DFT results

Formula, Space group, System, Functional, Result
Ir₂ZrSiGe, I4mm, -, DFT (r2SCAN), unit-cell parameter a 4.004 Å; lattice parameter c 30.08 Å; density 11.91 g cm⁻³; nearest-neighbor distance averaged over all atoms 2.497 Å; shortest center-to-vertex distance in the Ir coordination polyhedron 2.365 Å; distance from iridium to the furthest atom in its first coordination sphere 2.455 Å
Sc₂LiNaS₄, P3m1, -, hybrid DFT (HSE06), unit-cell parameter a 3.709 Å; lattice parameter c 25.84 Å; density 2.676 g cm⁻³; nearest-neighbor distance averaged over all atoms 2.629 Å; shortest center-to-vertex distance in the Sc coordination polyhedron 2.579 Å; distance from scandium to the furthest atom in its first coordination sphere 2.591 Å
Ti₃Fe₄Si, Im-3m, -, DFT (r2SCAN), unit-cell parameter a 5.762 Å; density 6.858 g cm⁻³; nearest-neighbor distance averaged over all atoms 2.495 Å; shortest center-to-vertex distance in the Ti coordination polyhedron 2.495 Å; distance from titanium to the furthest atom in its first coordination sphere 2.495 Å
Cu₃CS₄, I-42m, uniaxially strained by -1% along [001], DFT (r2SCAN), unit-cell parameter a 5.045 Å; lattice parameter c 9.618 Å; density 4.489 g cm⁻³; nearest-neighbor distance averaged over all atoms 2.011 Å; shortest center-to-vertex distance in the S coordination polyhedron 1.858 Å; distance from sulfur to the furthest atom in its first coordination sphere 1.858 Å